We ran HSE06 on ZrAgIn2 (P4/mmm, no. 123) and found that its elastic stiffness coefficient c13 is 67.15 GPa, its elastic stiffness coefficient c33 is 151.7 GPa, its elastic stiffness coefficient c44 is 57.84 GPa, its Poisson's ratio νH in the Hill approximation is 0.274, its longitudinal wave velocity of the polycrystalline aggregate is 4.341 km s⁻¹ and its shear sound speed (polycrystalline) is 2.422 km s⁻¹.

In experiments on unstrained AuAl (phase not stated), the band gap is 0 eV (metallic, no gap). We ran LDA (VWN) on AuAl (P63/mmc, no. 194) (using the AuSn cell parameters) and found that its theoretical Eg is 0.0 eV.

When Ca3Sn2PbTe6 (C2/m, no. 12) is calculated with r2SCAN, the lowest zone-center optical phonon frequency (negative if imaginary) is -35.14 cm-1.

When YScCuAg (P4mm, no. 99) is calculated with PBEsol, the intrinsic resistivity at 300 K is 30 μΩ-cm.

When TaNb2Mo3 (P2/m) is calculated with HSE06, the electronic density of states near the Fermi level (within about 0.4 eV) is 0.613 states/eV per atom.

When HfPt2SSe5 (P3m1, no. 156) (using the TiPt2SSe5 cell parameters) is calculated with r2SCAN+D3(BJ) (remark: without LO-TO splitting), the highest phonon wavenumber at q = 0 (without LO–TO splitting) is 328 cm-1.

When TiPdPtGa (F-43m, no. 216) is calculated with HSE12s, the cell volume per atom is 15 Å^3/atom.

When PbHg3S4 (I-42m) is calculated with HSE06, the theoretical Eg is 1.6 eV.

We ran r2SCAN on LaAgPt2Tl2 (Cccm, no. 66) and found that its cell volume per atom is 22 Å^3/atom.

When orthorhombic ZnSiN2 (Pna21) (+5.4% shear strain between [001] and [100]) is calculated with PET-OMAD-S (machine-learned potential), the strain energy per atom is 8.257 meV per atom and the shear stress is 4.804 GPa.

We ran LDA on AuBiS2 (R-3m) (+1.5% biaxial strain in the (0001) plane) (remark: without LO-TO splitting) and found that its highest phonon wavenumber at q = 0 (without LO–TO splitting) is 404 cm-1.

When CsNO3 (Pmmn, no. 59) (biaxial ε∥ = +2%, (100) plane) is calculated with r2SCAN (remark: without LO-TO splitting), the highest phonon wavenumber at q = 0 (without LO–TO splitting) is 1409 cm-1.